Computed values

rhombohedral InScN<sub>2</sub> in #166, germanium replacing indium (GeIn), biaxial ε<sub>∥</sub> = -2% in (0001) ({111} in cubic indices), 1/7 substitution | DFT (PBE) (remark: doubtful: it includes the strain energy of another functional's geometry) | substitution energy E<sub>sub</sub>: 0.97 eV
orthorhombic GeSi<sub>3</sub>O<sub>8</sub> in #47, indium replacing silicon (InSi) (site 2 of 3), 1 in every 12 substituted | SevenNet-0 (machine-learned potential) | substitution energy E<sub>sub</sub>: 5.79 eV
rhombohedral ZrSiC<sub>2</sub> in #160, aluminum replacing silicon (AlSi), 1 in every 7 substituted | AM05 (remark: doubtful: it includes the strain energy of another functional's geometry) | substitution energy E<sub>sub</sub>: 0.93 eV
Si3As4 in P-43m, S substituting for As, 1 in 16 | SCAN (remark: doubtful: it includes the strain energy of another functional's geometry) | substitution energy E<sub>sub</sub>: 0.23 eV
hexagonal SnTaS<sub>2</sub> in #194, iodine replacing sulfur (IS), 1 in every 16 substituted | optB88-vdW (remark: doubtful: it includes the strain energy of another functional's geometry) | substitution energy E<sub>sub</sub>: 1.66 eV
trigonal MoWSi<sub>2</sub>C<sub>4</sub> in #156, aluminum replacing silicon (AlSi) (site 1 of 2), 1 in every 8 substituted | DFT (PBEsol) | substitution energy E<sub>sub</sub>: 0.83 eV
rhombohedral Al<sub>3</sub>CuNiPt in #160, tin replacing aluminum (SnAl) (next to 3 Al, 3 Cu, 3 Ni and 1 Pt), 1 in every 12 substituted | rev-vdW-DF2 (remark: doubtful: it includes the strain energy of another functional's geometry) | substitution energy E<sub>sub</sub>: 0.71 eV
trigonal TiHf<sub>2</sub>CN<sub>2</sub> in #156, phosphorus replacing carbon (PC), 1 in every 4 substituted | DFT (PBE) (remark: doubtful: it includes the strain energy of another functional's geometry) | substitution energy E<sub>sub</sub>: 1.30 eV